DFT results

AlMe2Cl adsorbed on bare InAs(110) (coverage 0.64 per nm², intact) was studied in RPBE-D3//r2SCAN+rVV10 (remark: the same calculation in r2SCAN+rVV10 missed its lab check; counts from the monomer, though the vapour can be largely dimers), where its adsorption energy (negative if bound) equals -1.32 eV.